DFT (PBEsol) run on tetragonal Fe3V2Ta (P4/mmm) finished: average DOS within approximately ±0.4 eV of the Fermi level = 1.065 states/eV per atom
optB86b-vdW run on tetragonal PdTi2Si2 (P4/mbm) finished: average DOS within approximately ±0.2 eV of the Fermi level = 0.541 states/eV per atom
HSEsol run on Ag3CuAl2 (P4mm), (110) surface, 10.7 Å film finished: average DOS within approximately ±0.2 eV of the Fermi level = 0.259 states/eV per atom
r2SCAN+D3(BJ) run on monoclinic ordered GaTe0.25Se0.75 (P21/m) finished: lattice constant a = 6.632 Å, unit-cell parameter b = 3.839 Å, c = 16.45 Å
SCAN+rVV10 run on monoclinic BiAgBaSe3(010) slab (P21/m), film 4.3 angstroms in thickness finished: ionization potential = 4.86 eV
SevenNet-l3i5 (machine-learned potential) run on tetragonal Pd2Sc3(101) slab (P4/mmm), film 12.8 angstroms in thickness finished: surface formation energy = 1.14 J/m2
HSE12s run on Y2Zn2Al, (100) film, about 10 Å thick (on the ordered crystal's own axes) finished: average DOS within approximately ±0.2 eV of the Fermi level = 0.802 states/eV per atom
r2SCAN meta-GGA run on GaZn2CaSi, (100) thin film, ca. 8 Å thick, in the ordered crystal's own setting finished: workfunction = 4.00 eV
DFT (PBEsol) run on tetragonal RhZrMg2 (P4mm), V_Mg× (12-fold site), cell size N_atoms = 32 finished: average DOS within approximately ±0.4 eV of the Fermi level = 0.716 states/eV per atom
HSE06 hybrid DFT run on orthorhombic ordered Ba0.5Ca1.5Ge(110) slab (Pmc21), film 8.6 angstroms in thickness finished: calculated direct gap E_g,dir = 0.474 eV
r2SCAN+rVV10 run on tetragonal SnAuMg2(110) slab (P4/mmm), film 6.9 angstroms in thickness finished: workfunction = 4.19 eV
HSE06 hybrid DFT run on tetragonal GaZn4Zr5(110) slab (P4/mmm), film 6.5 angstroms in thickness finished: calculated bandgap energy = 0.00 eV
HSE06 hybrid DFT run on NiSO (P4/nmm) finished: calculated bandgap energy = 0.00 eV
r2SCAN+rVV10 run on tetragonal Al2Y4O(100) slab (I4/mmm), film 4.5 angstroms in thickness finished: workfunction = 2.78 eV
r2SCAN meta-GGA run on tetragonal Fe4ZrSi2(100) slab (P42/mnm), film 6.8 angstroms in thickness finished: net magnetization = 1.56 μB/atom
DFT-LDA run on orthorhombic ReWO6 (Amm2), isolated sheet, 2 ML finished: average DOS within approximately ±0.2 eV of the Fermi level = 0.310 states/eV per atom